Relaxed structures from a DFT study of interstitial Si inside the layer in free-standing monolayer WSi2N4

They can include metastable forms and reference structures, such as a clean host or a free molecule. Learned potentials proposed many of the starting structures, and made any amorphous part.

A slab (N144Si73W36, charge +1, net moment 3 μB), relaxed in r2SCAN+rVV10:
253
Lattice="17.354 0 0 -8.677 15.029 0 0 0 23" pbc="T T F"
N 1.469 0.849 7.926
N 15.885 0.848 7.926
N 0 3.418 7.899
N -5.718 13.321 7.899
N 5.718 13.321 7.899
N 8.677 13.332 7.925
N 4.347 0.831 8.034
N 7.233 0.835 8.045
N 10.121 0.835 8.045
N 13.007 0.831 8.034
N 2.893 3.349 8.034
N 5.784 3.34 8.044
N 8.677 3.34 8.043
N 11.57 3.34 8.044
N 14.461 3.349 8.034
N 4.339 5.847 8.045
N 7.231 5.845 8.043
N 10.123 5.845 8.043
N 13.015 5.847 8.045
N -1.45 5.865 8.038
N 1.45 5.865 8.038
N 5.783 8.348 8.045
N 11.571 8.348 8.045
N -2.891 8.35 8.045
N 0 8.355 8.041
N 2.891 8.35 8.045
N 8.677 8.35 8.044
N -4.323 10.841 8.038
N 4.323 10.841 8.038
N 7.223 10.849 8.034
N 10.131 10.849 8.034
N -1.441 10.852 8.041
N 1.441 10.852 8.041
N -2.873 13.352 8.038
N 0 13.358 8.045
N 2.873 13.352 8.038
Si 0 1.742 8.333
Si -7.169 14.159 8.334
Si 7.169 14.158 8.334
Si 2.905 1.678 8.501
Si 5.79 1.67 8.53
Si 8.677 1.672 8.531
Si 11.565 1.67 8.53
Si 14.449 1.678 8.501
Si -1.446 4.198 8.504
Si 1.446 4.198 8.504
Si 4.341 4.179 8.53
Si 7.232 4.175 8.53
Si 10.122 4.175 8.53
Si 13.013 4.179 8.53
Si -2.895 6.686 8.533
Si 0 6.691 8.528
Si 2.895 6.686 8.533
Si 5.786 6.679 8.531
Si 8.677 6.679 8.53
Si 11.568 6.679 8.531
Si -4.335 9.179 8.533
Si -1.445 9.185 8.531
Si 1.445 9.185 8.531
Si 4.335 9.179 8.533
Si 7.228 9.18 8.53
Si 10.126 9.18 8.53
Si -5.765 11.678 8.504
Si -2.883 11.684 8.528
Si 0 11.688 8.531
Si 2.882 11.684 8.528
Si 5.765 11.678 8.504
Si 8.677 11.674 8.501
Si -4.319 14.183 8.504
Si -1.439 14.194 8.533
Si 1.439 14.194 8.533
Si 4.319 14.183 8.504
N 0 1.933 10.086
N -7.004 14.063 10.087
N 7.004 14.063 10.087
N 2.885 1.666 10.246
N 14.469 1.666 10.247
N 8.677 11.698 10.246
W 0 0.001 10.333
N 5.78 1.668 10.267
N 8.677 1.671 10.268
N 11.574 1.668 10.267
N -1.444 4.189 10.252
N 1.444 4.19 10.252
N 4.334 4.172 10.267
N 7.23 4.174 10.267
N 10.124 4.174 10.267
N 13.02 4.172 10.267
N -2.894 6.68 10.269
N 0 6.685 10.266
N 2.894 6.68 10.269
N 5.786 6.679 10.268
N 8.677 6.681 10.267
N 11.568 6.679 10.268
N -4.339 9.183 10.269
N -1.446 9.185 10.267
N 1.446 9.185 10.267
N 4.339 9.183 10.269
N 7.232 9.19 10.267
N 10.122 9.19 10.267
N -5.771 11.684 10.252
N -2.888 11.687 10.266
N 0 11.689 10.267
N 2.888 11.687 10.266
N 5.771 11.684 10.252
N -4.327 14.185 10.252
N -1.445 14.195 10.269
N 1.445 14.195 10.269
N 4.327 14.185 10.252
W 8.677 0.002 11.517
W -1.44 2.514 11.501
W 1.44 2.514 11.501
W 4.329 2.5 11.513
W 7.229 2.504 11.516
W 10.125 2.504 11.516
W 13.025 2.5 11.513
W -2.887 5.009 11.515
W 0 5.016 11.515
W 2.887 5.009 11.515
W 5.783 5.008 11.516
W 8.677 5.01 11.517
W 11.571 5.008 11.516
W -4.34 7.514 11.517
W -1.446 7.517 11.517
W 1.446 7.517 11.517
W 4.34 7.514 11.517
W 7.231 7.517 11.516
W 10.123 7.517 11.516
W -5.783 10.024 11.515
W -2.891 10.019 11.517
W 0 10.02 11.518
W 2.891 10.019 11.517
W 5.783 10.024 11.515
W 8.677 10.03 11.513
W -7.22 12.525 11.501
W -4.334 12.522 11.515
W -1.445 12.524 11.517
W 1.445 12.524 11.517
W 4.334 12.522 11.515
W 7.22 12.525 11.501
W -5.78 15.019 11.501
W -2.896 15.025 11.515
W 2.896 15.025 11.515
W 5.78 15.019 11.501
Si 0 0 12.526
N 2.872 1.659 12.761
N 5.777 1.668 12.763
N 8.677 1.672 12.766
N 11.577 1.668 12.763
N 14.482 1.659 12.761
N -1.436 4.17 12.77
N 1.436 4.17 12.77
N 4.333 4.169 12.763
N 7.229 4.174 12.766
N 10.125 4.174 12.766
N 13.021 4.169 12.763
N -2.893 6.678 12.764
N 0 6.682 12.767
N 2.893 6.678 12.764
N 5.786 6.679 12.766
N 8.677 6.682 12.766
N 11.568 6.679 12.766
N -4.34 9.185 12.764
N -1.446 9.185 12.768
N 1.446 9.185 12.768
N 4.34 9.185 12.764
N 7.233 9.192 12.763
N 10.121 9.192 12.763
N -5.785 11.701 12.77
N -2.89 11.688 12.767
N 0 11.689 12.768
N 2.89 11.688 12.767
N 5.785 11.701 12.77
N 8.677 11.712 12.761
N -4.348 14.189 12.77
N -1.447 14.196 12.764
N 1.447 14.196 12.764
N 4.348 14.189 12.77
N 0 1.697 12.933
N -7.208 14.181 12.933
N 7.208 14.181 12.933
Si 2.891 1.669 14.509
Si 5.785 1.671 14.5
Si 8.677 1.672 14.503
Si 11.569 1.671 14.5
Si 14.463 1.669 14.509
Si -1.447 4.188 14.515
Si 1.447 4.188 14.514
Si 4.339 4.175 14.5
Si 7.231 4.175 14.503
Si 10.123 4.175 14.503
Si 13.015 4.175 14.5
Si -2.895 6.683 14.501
Si 0 6.686 14.504
Si 2.895 6.683 14.501
Si 5.786 6.679 14.503
Si 8.677 6.679 14.504
Si 11.568 6.679 14.503
Si -4.337 9.181 14.501
Si -1.446 9.185 14.505
Si 1.446 9.185 14.505
Si 4.337 9.181 14.501
Si 7.231 9.184 14.5
Si 10.123 9.184 14.5
Si -5.774 11.682 14.514
Si -2.887 11.686 14.504
Si 0 11.689 14.505
Si 2.887 11.686 14.504
Si 5.774 11.682 14.515
Si 8.677 11.691 14.509
Si -4.327 14.189 14.514
Si -1.442 14.195 14.501
Si 1.442 14.195 14.501
Si 4.327 14.189 14.515
Si 0 1.715 14.679
Si -7.192 14.172 14.679
Si 7.192 14.172 14.679
N 4.338 0.834 14.987
N 7.23 0.836 14.987
N 10.124 0.836 14.987
N 13.016 0.834 14.987
N 2.891 3.341 14.987
N 5.783 3.339 14.988
N 8.677 3.341 14.99
N 11.571 3.339 14.988
N 14.463 3.341 14.987
N 4.339 5.844 14.987
N 7.231 5.844 14.99
N 10.123 5.844 14.99
N 13.015 5.844 14.987
N -1.449 5.855 14.989
N 1.449 5.855 14.989
N -2.893 8.349 14.989
N 2.893 8.349 14.989
N 5.786 8.349 14.987
N 11.568 8.349 14.987
N 0 8.352 14.993
N 8.677 8.351 14.988
N -4.331 10.847 14.989
N 4.331 10.847 14.989
N -1.444 10.853 14.993
N 1.444 10.853 14.993
N 7.23 10.855 14.987
N 10.124 10.855 14.987
N -2.882 13.357 14.989
N 0 13.36 14.989
N 2.882 13.357 14.989
N 1.459 0.843 15.101
N 15.895 0.843 15.101
N 0 3.392 15.079
N -5.74 13.333 15.079
N 5.74 13.333 15.079
N 8.677 13.344 15.101

A slab (N144Si73W36, charge +2), relaxed in HSE06:
253
Lattice="17.3367 0 0 -8.6683 15.014 0 0 0 23" pbc="T T F"
N 1.463 0.844 7.931
N 15.864 0.848 7.911
N -0.001 3.409 7.915
N -5.716 13.308 7.912
N 5.714 13.308 7.903
N 8.667 13.311 7.904
N 4.34 0.83 8.044
N 12.993 0.831 8.042
N 2.889 3.343 8.044
N 14.446 3.345 8.044
N 4.321 10.831 8.05
N 7.216 10.836 8.042
N 10.12 10.836 8.043
N 2.872 13.34 8.05
N 7.224 0.834 8.055
N 10.11 0.834 8.054
N 5.778 3.336 8.054
N 8.668 3.337 8.052
N 11.558 3.337 8.054
N 4.334 5.839 8.055
N 7.224 5.838 8.052
N 10.113 5.838 8.053
N 13.002 5.84 8.056
N -1.448 5.856 8.052
N 1.448 5.855 8.052
N -2.889 8.341 8.057
N 0 8.345 8.054
N 2.889 8.341 8.056
N 5.777 8.338 8.055
N 8.668 8.34 8.053
N 11.559 8.339 8.055
N -4.321 10.832 8.052
N -1.441 10.841 8.054
N 1.441 10.841 8.053
N -2.874 13.34 8.051
N -0.001 13.345 8.056
Si -0.007 1.736 8.282
Si -7.17 14.138 8.282
Si 7.165 14.143 8.278
Si 2.908 1.679 8.508
Si 5.786 1.67 8.535
Si 8.668 1.671 8.535
Si 11.549 1.67 8.534
Si 14.426 1.679 8.502
Si -1.449 4.194 8.512
Si 1.448 4.193 8.513
Si 4.339 4.176 8.535
Si 7.225 4.171 8.535
Si 10.111 4.171 8.534
Si 12.996 4.177 8.535
Si -2.894 6.679 8.539
Si 0 6.683 8.537
Si 2.893 6.678 8.539
Si 5.781 6.671 8.536
Si 8.668 6.67 8.534
Si 11.555 6.671 8.536
Si -4.331 9.168 8.539
Si -1.444 9.176 8.537
Si 1.444 9.176 8.537
Si 4.331 9.168 8.538
Si 7.221 9.166 8.534
Si 10.115 9.166 8.535
Si -5.761 11.662 8.511
Si -2.88 11.672 8.536
Si 0 11.677 8.536
Si 2.88 11.672 8.534
Si 5.76 11.664 8.507
Si 8.667 11.653 8.5
Si -4.314 14.171 8.511
Si -1.438 14.18 8.538
Si 1.437 14.18 8.538
Si 4.314 14.17 8.507
N -0.011 1.874 10.075
N -7.055 14.065 10.07
N 7.052 14.076 10.054
N 2.881 1.664 10.257
N 5.772 1.666 10.274
N 8.668 1.669 10.274
N 11.565 1.667 10.273
N 14.457 1.665 10.254
N -1.439 4.168 10.261
N 1.438 4.166 10.261
N 4.329 4.166 10.274
N 7.222 4.17 10.273
N 10.115 4.17 10.273
N 13.007 4.166 10.274
N -2.89 6.671 10.277
N 0 6.67 10.276
N 2.89 6.67 10.277
N 5.779 6.672 10.274
N 8.668 6.675 10.273
N 11.557 6.672 10.275
N -4.337 9.176 10.277
N -1.445 9.175 10.275
N 1.446 9.175 10.275
N 4.338 9.177 10.276
N 7.226 9.181 10.273
N 10.111 9.181 10.274
N -5.779 11.684 10.26
N -2.892 11.679 10.275
N 0 11.679 10.274
N 2.893 11.679 10.273
N 5.781 11.687 10.256
N 8.67 11.687 10.253
N -4.343 14.177 10.259
N -1.447 14.182 10.277
N 1.448 14.182 10.276
N 4.344 14.177 10.256
W 0.005 0.006 10.357
W 2.888 0.005 11.512
W 8.669 0.002 11.515
W 14.453 0.003 11.507
W 1.45 2.501 11.513
W 4.329 2.499 11.513
W 7.222 2.502 11.515
W 10.115 2.501 11.514
W 13.008 2.499 11.512
W 15.886 2.504 11.513
W -2.883 5 11.515
W 0 5 11.515
W 2.883 5 11.514
W 5.777 5.003 11.515
W 8.668 5.005 11.515
W 11.559 5.003 11.515
W -1.445 7.507 11.516
W 1.446 7.507 11.516
W 4.336 7.507 11.515
W 7.224 7.509 11.514
W 10.113 7.509 11.515
W 13.001 7.506 11.516
W -5.78 10.017 11.514
W -2.89 10.01 11.516
W 0 10.01 11.515
W 2.891 10.01 11.515
W 5.781 10.019 11.512
W 8.668 10.016 11.512
W -4.339 12.515 11.514
W -1.445 12.513 11.515
W 1.446 12.513 11.514
W 4.341 12.515 11.511
W 7.228 12.514 11.507
W 10.111 12.508 11.511
W -2.898 15.011 11.514
W 2.9 15.011 11.512
Si 0.001 0.001 12.587
N 2.874 1.66 12.763
N 5.771 1.666 12.753
N 8.669 1.669 12.755
N 11.567 1.666 12.753
N 14.465 1.659 12.761
N -1.435 4.158 12.767
N 1.436 4.157 12.767
N 4.329 4.165 12.754
N 7.222 4.17 12.756
N 10.115 4.169 12.756
N 13.008 4.164 12.754
N -2.89 6.67 12.754
N 0 6.67 12.756
N 2.89 6.67 12.754
N 5.78 6.673 12.755
N 8.668 6.675 12.756
N 11.557 6.672 12.756
N -4.338 9.177 12.754
N -1.445 9.175 12.756
N 1.446 9.176 12.756
N 4.339 9.178 12.752
N 7.226 9.184 12.752
N 10.11 9.183 12.753
N -5.786 11.693 12.766
N -2.893 11.68 12.755
N 0.001 11.679 12.756
N 2.895 11.681 12.753
N 5.789 11.696 12.762
N 8.669 11.698 12.76
N -4.352 14.179 12.765
N -1.448 14.182 12.753
N 1.45 14.183 12.752
N 4.356 14.179 12.762
N 0 1.695 12.937
N -7.201 14.167 12.937
N 7.202 14.167 12.937
Si 2.892 1.67 14.518
Si 5.782 1.67 14.494
Si 8.669 1.671 14.495
Si 11.556 1.67 14.494
Si 14.446 1.669 14.517
Si -1.446 4.186 14.515
Si 1.446 4.186 14.515
Si 4.337 4.173 14.495
Si 7.225 4.171 14.496
Si 10.112 4.171 14.496
Si 13 4.172 14.494
Si -2.893 6.677 14.493
Si 0.001 6.68 14.496
Si 2.893 6.677 14.493
Si 5.781 6.672 14.495
Si 8.668 6.672 14.496
Si 11.556 6.672 14.496
Si -4.333 9.171 14.493
Si -1.444 9.176 14.495
Si 1.445 9.176 14.495
Si 4.334 9.171 14.491
Si 7.224 9.173 14.493
Si 10.113 9.173 14.494
Si -5.766 11.67 14.514
Si -2.883 11.675 14.495
Si 0.001 11.678 14.494
Si 2.885 11.675 14.493
Si 5.768 11.67 14.511
Si 8.669 11.676 14.516
Si -4.321 14.174 14.514
Si -1.44 14.182 14.492
Si 1.441 14.182 14.491
Si 4.322 14.174 14.511
Si 0 1.717 14.692
Si -7.181 14.156 14.692
Si 7.182 14.156 14.692
N 4.336 0.833 14.978
N 7.224 0.835 14.973
N 10.114 0.836 14.972
N 13.002 0.833 14.976
N 2.889 3.339 14.979
N 5.778 3.336 14.974
N 8.669 3.337 14.977
N 11.559 3.336 14.974
N 14.448 3.338 14.977
N 4.335 5.839 14.974
N 7.224 5.839 14.977
N 10.113 5.839 14.977
N 13.002 5.838 14.974
N -1.447 5.85 14.976
N 1.448 5.85 14.976
N -2.89 8.341 14.974
N 0.001 8.344 14.976
N 2.891 8.342 14.973
N 5.78 8.341 14.973
N 8.668 8.343 14.974
N 11.557 8.341 14.973
N -4.326 10.836 14.975
N -1.442 10.843 14.976
N 1.444 10.843 14.975
N 4.328 10.837 14.973
N 7.222 10.844 14.976
N 10.115 10.844 14.977
N -2.878 13.344 14.975
N 0.001 13.347 14.972
N 2.88 13.344 14.973
N 1.459 0.842 15.097
N 15.879 0.842 15.097
N 0 3.391 15.075
N -5.732 13.319 15.075
N 5.732 13.319 15.074
N 8.669 13.331 15.097

A slab (N144Si73W36, charge +2, net moment 2 μB), relaxed in HSE06:
253
Lattice="17.3367 0 0 -8.6683 15.014 0 0 0 23" pbc="T T F"
N 15.868 0.849 7.943
N -0.002 3.425 7.91
N -5.704 13.3 7.911
N 5.72 13.312 7.939
N 8.669 13.317 7.942
N 1.442 0.833 7.995
N 4.333 0.829 8.055
N 7.222 0.834 8.063
N 10.11 0.835 8.062
N 12.993 0.832 8.052
N 2.884 3.339 8.055
N 5.775 3.334 8.061
N 8.666 3.337 8.06
N 11.557 3.337 8.061
N 14.446 3.347 8.051
N 4.333 5.838 8.063
N 7.223 5.837 8.06
N 10.112 5.838 8.06
N 13.002 5.842 8.062
N -1.449 5.863 8.057
N 1.449 5.86 8.057
N -2.887 8.343 8.063
N 0.002 8.349 8.06
N 2.89 8.343 8.064
N 5.777 8.338 8.063
N 8.668 8.34 8.061
N 11.56 8.339 8.063
N -4.315 10.828 8.057
N -1.437 10.842 8.06
N 1.443 10.843 8.06
N 4.323 10.833 8.059
N 7.217 10.837 8.052
N 10.122 10.837 8.051
N -2.869 13.339 8.058
N 0.002 13.346 8.064
N 2.875 13.341 8.059
Si -0.017 1.763 8.319
Si -7.151 14.118 8.32
Si 7.164 14.145 8.309
Si 2.903 1.676 8.53
Si 5.782 1.669 8.543
Si 8.666 1.671 8.544
Si 11.548 1.671 8.542
Si 14.424 1.682 8.516
Si -1.451 4.203 8.517
Si 1.446 4.2 8.517
Si 4.336 4.173 8.543
Si 7.223 4.17 8.542
Si 10.109 4.171 8.542
Si 12.995 4.178 8.542
Si -2.894 6.682 8.546
Si 0.001 6.688 8.542
Si 2.894 6.681 8.547
Si 5.78 6.67 8.544
Si 8.667 6.669 8.542
Si 11.555 6.671 8.544
Si -4.329 9.166 8.546
Si -1.442 9.177 8.544
Si 1.446 9.178 8.544
Si 4.332 9.169 8.547
Si 7.221 9.165 8.542
Si 10.116 9.165 8.543
Si -5.754 11.656 8.517
Si -2.876 11.67 8.542
Si 0.003 11.677 8.544
Si 2.882 11.673 8.544
Si 5.762 11.66 8.525
Si 8.669 11.65 8.516
Si -4.308 14.167 8.518
Si -1.435 14.18 8.547
Si 1.438 14.181 8.547
Si 4.311 14.174 8.525
N -0.008 1.929 10.091
N -7.003 14.043 10.092
N 7.048 14.079 10.113
W 0.022 0.014 10.308
N 2.872 1.658 10.271
N 5.768 1.665 10.282
N 8.666 1.669 10.282
N 11.562 1.667 10.281
N 14.454 1.668 10.262
N -1.444 4.184 10.268
N 1.437 4.179 10.267
N 4.326 4.163 10.282
N 7.219 4.168 10.281
N 10.112 4.169 10.281
N 13.005 4.168 10.281
N -2.891 6.674 10.284
N 0 6.677 10.281
N 2.89 6.672 10.285
N 5.778 6.671 10.282
N 8.667 6.673 10.281
N 11.556 6.672 10.282
N -4.334 9.173 10.284
N -1.444 9.176 10.282
N 1.447 9.177 10.283
N 4.337 9.176 10.285
N 7.225 9.18 10.281
N 10.112 9.179 10.281
N -5.768 11.672 10.268
N -2.886 11.676 10.281
N 0.002 11.679 10.283
N 2.891 11.678 10.282
N 5.776 11.682 10.271
N 8.671 11.683 10.262
N -4.331 14.169 10.268
N -1.445 14.181 10.285
N 1.447 14.182 10.285
N 4.336 14.175 10.271
W 8.668 0.002 11.524
W 14.45 0.001 11.513
W -1.449 2.518 11.51
W 1.428 2.514 11.511
W 4.321 2.495 11.522
W 7.219 2.5 11.522
W 10.113 2.502 11.522
W 13.007 2.5 11.52
W -2.887 5.006 11.521
W -0.001 5.011 11.521
W 2.883 5.002 11.522
W 5.775 5.001 11.522
W 8.666 5.003 11.522
W 11.557 5.003 11.522
W -1.445 7.51 11.524
W 1.445 7.51 11.524
W 4.336 7.506 11.524
W 7.223 7.507 11.522
W 10.112 7.507 11.522
W 13.001 7.506 11.524
W -5.777 10.01 11.522
W -2.887 10.008 11.524
W 0.002 10.01 11.524
W 2.891 10.01 11.524
W 5.781 10.016 11.522
W 8.669 10.015 11.52
W -7.213 12.5 11.51
W -4.329 12.507 11.521
W -1.442 12.511 11.524
W 1.446 12.512 11.524
W 4.336 12.513 11.522
W 7.226 12.513 11.513
W -5.777 14.994 11.511
W -2.895 15.01 11.522
W 2.896 15.012 11.522
Si 0.012 0.007 12.535
N 2.858 1.65 12.757
N 5.767 1.665 12.761
N 8.667 1.669 12.763
N 11.565 1.667 12.761
N 14.468 1.664 12.761
N -1.438 4.166 12.768
N 1.432 4.162 12.768
N 4.326 4.162 12.761
N 7.219 4.168 12.764
N 10.113 4.169 12.764
N 13.006 4.166 12.761
N -2.891 6.672 12.762
N 0 6.675 12.764
N 2.89 6.67 12.761
N 5.779 6.671 12.763
N 8.667 6.673 12.764
N 11.555 6.672 12.764
N -4.336 9.175 12.762
N -1.444 9.176 12.765
N 1.447 9.176 12.765
N 4.339 9.177 12.761
N 7.226 9.182 12.761
N 10.111 9.181 12.761
N -5.78 11.686 12.768
N -2.888 11.677 12.764
N 0.002 11.679 12.765
N 2.892 11.679 12.764
N 5.787 11.693 12.767
N 8.675 11.697 12.761
N -4.348 14.173 12.768
N -1.447 14.182 12.761
N 1.448 14.183 12.761
N 4.352 14.179 12.767
N -0.006 1.7 12.928
N -7.2 14.159 12.928
N 7.213 14.174 12.922
Si 2.886 1.667 14.511
Si 5.779 1.669 14.502
Si 8.667 1.671 14.503
Si 11.555 1.671 14.501
Si 14.446 1.671 14.515
Si -1.447 4.187 14.517
Si 1.445 4.185 14.517
Si 4.335 4.17 14.502
Si 7.223 4.17 14.504
Si 10.111 4.171 14.504
Si 12.999 4.173 14.501
Si -2.893 6.677 14.501
Si 0 6.681 14.504
Si 2.893 6.677 14.501
Si 5.781 6.671 14.503
Si 8.668 6.671 14.504
Si 11.555 6.671 14.503
Si -4.332 9.17 14.501
Si -1.443 9.176 14.504
Si 1.446 9.177 14.504
Si 4.334 9.171 14.5
Si 7.224 9.172 14.501
Si 10.113 9.171 14.501
Si -5.766 11.667 14.517
Si -2.882 11.674 14.504
Si 0.002 11.678 14.504
Si 2.886 11.676 14.503
Si 5.77 11.67 14.515
Si 8.67 11.676 14.516
Si -4.321 14.173 14.517
Si -1.44 14.181 14.501
Si 1.441 14.182 14.5
Si 4.323 14.176 14.515
Si -0.002 1.716 14.684
Si -7.184 14.154 14.684
Si 7.187 14.159 14.678
N 4.331 0.832 14.979
N 7.222 0.835 14.981
N 10.113 0.836 14.981
N 13.003 0.834 14.98
N 2.886 3.335 14.979
N 5.776 3.335 14.982
N 8.667 3.337 14.984
N 11.558 3.337 14.982
N 14.448 3.339 14.981
N -1.447 5.85 14.982
N 1.448 5.849 14.982
N 4.334 5.837 14.981
N 7.223 5.838 14.985
N 10.112 5.838 14.985
N 13.002 5.838 14.981
N -2.889 8.341 14.983
N 0.001 8.344 14.986
N 2.892 8.341 14.982
N 5.781 8.34 14.981
N 8.669 8.342 14.982
N 11.557 8.341 14.981
N -4.326 10.836 14.982
N -1.441 10.843 14.986
N 1.445 10.844 14.985
N 4.33 10.837 14.981
N 7.224 10.844 14.98
N 10.115 10.843 14.981
N -2.879 13.344 14.982
N 0.001 13.348 14.982
N 2.882 13.345 14.981
N 1.453 0.839 15.088
N 15.879 0.841 15.09
N -0.001 3.389 15.072
N -5.734 13.319 15.072
N 5.738 13.322 15.066
N 8.668 13.331 15.09

A slab (N144Si73W36, charge +2), relaxed in HSE06:
253
Lattice="17.3367 0 0 -8.6683 15.014 0 0 0 23" pbc="T T F"
N 1.48 0.85 7.907
N 0.003 3.407 7.928
N -5.709 13.306 7.897
N 5.719 13.307 7.925
N 8.672 13.305 7.901
N 4.346 0.831 8.046
N 15.885 0.838 7.966
N 10.122 10.834 8.046
N 7.228 0.834 8.06
N 10.114 0.834 8.061
N 13.001 0.83 8.052
N 2.893 3.347 8.051
N 5.78 3.337 8.059
N 8.67 3.337 8.058
N 11.56 3.335 8.06
N 14.45 3.34 8.053
N 4.336 5.841 8.063
N 7.225 5.838 8.059
N 10.114 5.837 8.058
N 13.004 5.838 8.061
N -1.446 5.853 8.059
N 1.449 5.856 8.06
N -2.888 8.34 8.062
N 0.001 8.344 8.061
N 2.89 8.341 8.063
N 5.778 8.339 8.062
N 8.669 8.34 8.06
N 11.56 8.337 8.06
N -4.319 10.83 8.054
N -1.439 10.84 8.058
N 1.443 10.841 8.06
N 4.322 10.831 8.059
N 7.216 10.835 8.05
N -2.87 13.34 8.053
N 0.002 13.345 8.062
N 2.876 13.34 8.058
Si 0.021 1.736 8.294
Si -7.162 14.142 8.28
Si 7.177 14.127 8.293
Si 2.913 1.679 8.505
Si 5.789 1.67 8.538
Si 8.671 1.67 8.541
Si 11.553 1.669 8.542
Si 14.431 1.677 8.523
Si -1.446 4.192 8.523
Si 1.452 4.195 8.521
Si 4.342 4.177 8.542
Si 7.227 4.171 8.541
Si 10.113 4.171 8.541
Si 13 4.174 8.542
Si -2.892 6.678 8.545
Si 0.001 6.683 8.544
Si 2.895 6.679 8.546
Si 5.782 6.671 8.543
Si 8.67 6.67 8.541
Si 11.557 6.67 8.541
Si -4.33 9.168 8.543
Si -1.443 9.175 8.542
Si 1.444 9.176 8.544
Si 4.331 9.168 8.546
Si 7.222 9.165 8.541
Si 10.117 9.166 8.538
Si -5.758 11.665 8.507
Si -2.879 11.672 8.538
Si 0.001 11.677 8.542
Si 2.881 11.672 8.543
Si 5.761 11.659 8.52
Si 8.671 11.651 8.503
Si -4.313 14.168 8.507
Si -1.436 14.18 8.543
Si 1.439 14.18 8.545
Si 4.315 14.171 8.521
N -7.051 14.077 10.042
N 0.032 1.877 10.093
N 7.062 14.047 10.088
N 2.879 1.667 10.259
N 5.772 1.667 10.278
N 8.669 1.669 10.28
N 11.565 1.666 10.281
N 14.455 1.665 10.267
N -1.437 4.166 10.269
N 1.441 4.172 10.27
N 4.33 4.167 10.281
N 7.222 4.17 10.28
N 10.115 4.17 10.28
N 13.008 4.166 10.281
N -2.89 6.671 10.283
N 0 6.671 10.283
N 2.89 6.671 10.285
N 5.78 6.673 10.281
N 8.669 6.675 10.28
N 11.557 6.673 10.28
N -4.338 9.177 10.281
N -1.446 9.175 10.28
N 1.445 9.175 10.282
N 4.336 9.176 10.284
N 7.225 9.181 10.281
N 10.111 9.182 10.278
N -5.781 11.688 10.258
N -2.892 11.679 10.277
N 0 11.679 10.28
N 2.892 11.679 10.282
N 5.777 11.681 10.269
N 8.665 11.688 10.258
N -4.345 14.177 10.258
N -1.448 14.183 10.281
N 1.447 14.182 10.283
N 4.343 14.176 10.267
W 17.325 0.009 10.36
W 2.877 -0.001 11.506
W 8.667 0.002 11.521
W 14.448 0.007 11.521
W 1.452 2.51 11.52
W 4.328 2.499 11.517
W 7.221 2.501 11.52
W 10.115 2.502 11.521
W 13.007 2.5 11.521
W 15.885 2.501 11.522
W -2.882 5.001 11.522
W -0.001 5.002 11.523
W 2.884 5.002 11.523
W 5.778 5.004 11.521
W 8.669 5.005 11.521
W 11.559 5.004 11.521
W -1.446 7.508 11.522
W 1.445 7.508 11.523
W 4.336 7.507 11.523
W 7.224 7.509 11.521
W 10.113 7.51 11.52
W 13 7.508 11.521
W -5.783 10.021 11.516
W -2.892 10.011 11.519
W -0.001 10.01 11.522
W 2.889 10.01 11.523
W 5.779 10.016 11.522
W 8.669 10.017 11.517
W -7.228 12.522 11.506
W -4.341 12.516 11.513
W -1.447 12.513 11.519
W 1.444 12.513 11.522
W 4.337 12.515 11.522
W 7.222 12.503 11.519
W -2.901 15.012 11.515
W 2.897 15.01 11.521
Si -0.001 0 12.589
N 2.868 1.659 12.764
N 5.769 1.666 12.757
N 8.667 1.669 12.761
N 11.564 1.666 12.761
N 14.46 1.662 12.773
N -1.436 4.158 12.774
N 1.436 4.161 12.774
N 4.33 4.164 12.76
N 7.222 4.169 12.762
N 10.115 4.17 12.762
N 13.007 4.167 12.761
N -2.891 6.671 12.76
N -0.001 6.671 12.763
N 2.89 6.671 12.762
N 5.78 6.672 12.763
N 8.669 6.675 12.762
N 11.557 6.674 12.761
N -4.34 9.18 12.756
N -1.447 9.177 12.762
N 1.444 9.176 12.763
N 4.337 9.177 12.761
N 7.228 9.183 12.76
N 10.11 9.185 12.757
N -5.791 11.7 12.764
N -2.896 11.682 12.757
N -0.002 11.68 12.761
N 2.891 11.68 12.763
N 5.783 11.691 12.773
N 8.666 11.701 12.764
N -4.36 14.18 12.764
N -1.452 14.183 12.756
N 1.447 14.183 12.76
N 4.351 14.18 12.773
N 0 1.695 12.942
N -7.202 14.167 12.943
N 7.201 14.166 12.942
Si 2.89 1.669 14.521
Si 5.78 1.67 14.499
Si 8.667 1.671 14.501
Si 11.554 1.67 14.501
Si 14.443 1.671 14.527
Si -1.447 4.187 14.522
Si 1.445 4.187 14.523
Si 4.336 4.172 14.501
Si 7.224 4.171 14.502
Si 10.112 4.172 14.502
Si 12.999 4.173 14.502
Si -2.894 6.678 14.499
Si -0.001 6.681 14.503
Si 2.892 6.677 14.501
Si 5.781 6.672 14.502
Si 8.668 6.672 14.502
Si 11.555 6.673 14.501
Si -4.335 9.172 14.496
Si -1.446 9.177 14.5
Si 1.443 9.177 14.502
Si 4.332 9.171 14.5
Si 7.223 9.173 14.5
Si 10.113 9.174 14.498
Si -5.769 11.671 14.513
Si -2.886 11.676 14.497
Si -0.002 11.679 14.5
Si 2.882 11.675 14.502
Si 5.766 11.67 14.522
Si 8.668 11.678 14.52
Si -4.324 14.175 14.513
Si -1.442 14.182 14.495
Si 1.438 14.182 14.499
Si 4.32 14.175 14.521
Si -0.001 1.717 14.698
Si -7.182 14.156 14.698
Si 7.181 14.157 14.698
N 4.334 0.833 14.98
N 7.222 0.836 14.977
N 10.112 0.836 14.98
N 13 0.833 14.987
N 2.888 3.338 14.983
N 5.778 3.336 14.98
N 8.668 3.337 14.983
N 11.558 3.337 14.981
N 14.447 3.34 14.987
N 4.335 5.838 14.98
N 7.224 5.839 14.983
N 10.112 5.839 14.983
N 13.001 5.84 14.98
N -1.449 5.851 14.983
N 1.447 5.851 14.984
N -2.892 8.343 14.978
N -0.002 8.345 14.983
N 2.889 8.342 14.981
N 5.78 8.342 14.98
N 8.669 8.343 14.98
N 11.556 8.342 14.978
N -4.329 10.838 14.976
N -1.446 10.845 14.98
N 1.441 10.844 14.982
N 4.325 10.836 14.983
N 7.222 10.844 14.982
N 10.114 10.845 14.979
N -2.882 13.345 14.976
N -0.003 13.348 14.978
N 2.877 13.344 14.983
N 1.457 0.842 15.102
N 15.878 0.842 15.103
N -0.001 3.391 15.081
N -5.732 13.319 15.078
N 5.732 13.32 15.081
N 8.668 13.331 15.102
